Zr3Nb3SiAs2 (P-62m, No. 189) by MS-PBEl (remark: doubtful: it includes the strain energy of another functional's geometry) -> formation energy from the elements -0.8 eV/atom
Nb2H (C2/m) by r2SCAN+SOC (remark: doubtful: it includes the strain energy of another functional's geometry) -> formation energy from the elements -0.2 eV/atom